DFT results

With r²SCAN+rVV10, we obtain for RbScTe₂ [No. 194] an incompressibility of 34 GPa.

With r²SCAN, we obtain for x-Ca₂SiO₄ an incompressibility of 79 GPa.

Calculations on Ra₂PoO₄ [No. 139] with r²SCAN yield an incompressibility of 96 GPa.

Calculations on BeAlPTe [No. 160] with r²SCAN yield an incompressibility of 73 GPa.

With r²SCAN+rVV10, we obtain for Ba₁₀Ge₂O₁₁ [No. 166] an incompressibility of 78 GPa.

With r²SCAN, we obtain for Y₂HfN₃ [No. 194] an incompressibility of 202 GPa.

With r²SCAN+rVV10, we obtain for La₄Ni₂GaSi₃BrF [No. 160] an incompressibility of 72 GPa.

With r²SCAN, we obtain for Ca₂NiAl₄Si₂ [No. 139] an incompressibility of 76 GPa.